Simulation summary

Calculations on monoclinic PtAu3 in No. 12 ((001) biaxial strain, ε = +1.2%) with SG4 yield a mean density of states in a window of roughly ±0.2 eV centred on EF of 0.400 states/eV per atom, a mean carrier speed at the Fermi energy of 7.553 10⁵ m/s, an energy difference ΔE with respect to the unstrained lattice of 1.713 meV per atom and a mean biaxial stress (tension positive) of 1.514 GPa.

Calculations on orthorhombic Y2Pd2Ge in No. 71 (using the La2Pd2Ge cell parameters) with r2SCAN yield a mean density of states in a window of roughly ±0.2 eV centred on EF of 0.507 states/eV per atom, a Drude plasma energy ħω_p averaged over directions of 3.194 eV and a ρ × λ (directional average) of 22.98 10⁻¹⁶ Ω m².

Calculations on tetragonal Ir2Ni4In2BC in No. 139 with SOGGA11 yield a mean density of states in a window of roughly ±0.2 eV centred on EF of 0.607 states/eV per atom.

With rev-vdW-DF2, we obtain for trigonal SbB3P2As2 in No. 156 a mean density of states in a window of roughly ±0.2 eV centred on EF of 0.124 states/eV per atom.

Calculations on monoclinic CoAl7 in No. 10 with HSEsol+SOC yield a mean density of states in a window of roughly ±0.2 eV centred on EF of 0.322 states/eV per atom.

Calculations on Au2Ag3 in R-3m (on the lattice of Ni2Ag3) with r2SCAN+rVV10 yield a mean density of states in a window of roughly ±0.2 eV centred on EF of 0.233 states/eV per atom.

Calculations on MnFe2Si in Fm-3m (+3.6% shear strain between [110] and [001]) with r2SCAN yield a mean density of states in a window of roughly ±0.2 eV centred on EF of 0.913 states/eV per atom, a mean carrier speed at the Fermi energy of 1.535 10⁵ m/s, a spin polarization ratio near the Fermi energy of 99.18 %, a largest local magnetic moment (spin contribution) of 2.832 μB, an energy difference ΔE with respect to the unstrained lattice of 8.471 meV per atom and a stress in shear of 7.062 GPa.

With HISS, we obtain for cubic LaScZn2 in No. 225 (remark: doubtful: the average over energy may be far from the value at the Fermi level itself, and can even change the other way) a mean density of states in a window of roughly ±0.2 eV centred on EF of 0.728 states/eV per atom.